Q: What does harmonic transition-state theory on optB88-vdW//rev-vdW-DF2 give for adsorbed Ir(acac)3 → adsorbed Ir(CH₃C(O)CC(CH₃)O)(acac)2 + adsorbed H on Ir(211) pre-covered by H at 5.5 nm⁻² (1.82 nm² cell, acac: acetylacetonate) (remark: the same calculation in rev-vdW-DF2 missed its lab check on clean surfaces' barriers; any barrier to entering the layer is left out; may be too fast, as any rise to the separated fragments isn't counted)?
A: The decadic logarithm of the reactive sticking coefficient at 300 °C in the absence of blocking by the layer is 0.0.

Q: What does r2SCAN on HSE06 geometries give for the Ga–C complex (GaSi–CSi) in 4H-silicon carbide in P6₃mc (4H polytype, charge 0, spin 1/2, on the hexagonal site of Si and the quasi-cubic site of Si, about Cs symmetry, nucleus: C with 4 Si at 1.89 Å, 6.3 Å from the atom with the most spin, mean of 2 alike) (remark: in a test radical the isotropic part was over 25% off the all-electron value)?
A: The isotropic HFCC for ¹³C is 5.68 MHz and the dipolar part of the ¹³C hyperfine interaction, (A∥ − A_iso)/2 is 3.33 MHz.